Simulation summary

[HSE06 band edges on the r2SCAN+rVV10 line-up] TiN/o-Hf₀.₅Zr₀.₅O₂/TiN stack in short circuit ((001)-oriented Pca2_1 film, Ti-terminated (111) electrodes), 8 cation planes thick, ordered alloy, rock-salt TiN strained to fit the film, abrupt single-domain model, polarization counted from cubic fluorite, with Nb in place of all the outermost cations and 1/2 O added for each outermost cation at its top interface, polarized toward the top interface (remark: this method missed its lab check): electron Schottky barrier height with polarization pointing away from the interface = 1.40 eV, electron Schottky barrier height with polarization pointing toward the interface = 1.75 eV, p-type Schottky barrier with polarisation pointing away from the interface = 4.37 eV, hole Schottky barrier height with polarization pointing toward the interface = 4.02 eV
[RPBE on r2SCAN+rVV10 geometries] a shorted capacitor of polar (Pca21) Hf0.5Zr0.5O2 (001) between Mo(110) electrodes, 8 cation planes thick, ordered alloy, bcc Mo strained to fit the film, abrupt single-domain model, polarization counted from cubic fluorite, with Nb in place of the metal of the electrode's first plane at its top interface, polarized away from the top interface (remark: the same calculation in HSE06 missed its lab check): electron Schottky barrier height with polarization pointing away from the interface = 0.90 eV, electron Schottky barrier height with polarization pointing toward the interface = 1.46 eV, p-type Schottky barrier with polarisation pointing away from the interface = 3.25 eV, hole Schottky barrier height with polarization pointing toward the interface = 2.70 eV